- amorphous InGaZnO4 of low density (5.53 g/cm³), In atom (with a share of the trapped electrons; neighbours O at 2.14, 2.23 and 2.25 Å; nearest metal Zn at 2.67 Å; 2.87 Å from the defect) at an O vacancy holding one H (charge -1; as H on metal; the missing O was bonded to 1 In, 1 Ga and 1 Zn; nearest metals Zn at 1.8 Å, In at 2.4 Å, Ga at 2.8 Å, In at 2.9 Å and Zn at 3.0 Å): HSE06 on r²SCAN geometries (remark: such values missed their lab check, which had only other elements; a learned potential made the glass; metals trap two of the electrons, and in HSE06 such forms are almost never as stable as charge +1; includes a lasting rearrangement of the glass) quadrupole coupling C_Q of ¹¹⁵In -351 MHz, field-gradient asymmetry η 0.78